Compound & Symmetry & Theory & Volume-normalized absorption cross section of a small nanosphere in water (400–700 nm) [μm²/μm³] & Volume-normalized absorption cross section of a small nanosphere in water (700–1350 nm) [μm²/μm³] \\
\hline
NiPd$_{5}$Zn$_{6}$ intermetallic & Cmmm, no. 65 & DFT-r2SCAN & 24 & 5.2 \\
Ba$_{2}$LaRh intermetallic & R3m, no. 160 & DFT-r2SCAN & 23 & 8.6 \\
Ta4Mo3Rh & Pmmm & DFT-r2SCAN & 11 & 3.6 \\
YMg$_{2}$Al intermetallic & F$\bar{4}$3m, no. 216 & DFT-r2SCAN & 12 & 6.2 \\
Mn2RuIr & P4/mmm & DFT-r2SCAN & 6.8 & 3.3 \\
CaY$_{4}$S$_{4}$ (calcium yttrium sulfide) & C2/m, no. 12 & DFT-r2SCAN & 41 & 8.3 \\
Mg2CuZn & Cmcm & DFT-r2SCAN & 9.7 & 1.7 \\
Sc8CP3S4 & R-3m & DFT-r2SCAN & 12 & 16 \\
Pd$_{2}$CuAg$_{2}$ intermetallic & C2/c, no. 15 & DFT-r2SCAN & 20 & 5.9 \\
Fe & P6$_{3}$/mmc, no. 194 & DFT-r2SCAN & 15 & 5.6 \\
TiNi10B3 & Fm-3m & DFT-r2SCAN & 14 & 4.2 \\
inverse Heusler Mn$_{2}$NiIn & - & DFT-r2SCAN & 13 & 7.3 \\